DFT results

Compound & Space group & Case & Method & Remark & Highest spin magnetic moment among all atomic sites [μ_B] \\
\hline
InCoI3 & C2/m & on the lattice of InMnI3 & rev-vdW-DF2 & - & 2.236 \\
half-Heusler GdPdBi & - & - & GGA-PBEsol & - & 6.808 \\
LiOsCl$_{6}$ & R$\bar{3}$, rhombohedral & - & LDA & - & 1.741 \\
CuMoF$_{6}$ & R$\bar{3}$, rhombohedral & - & HSE & doubtful & 1.633 \\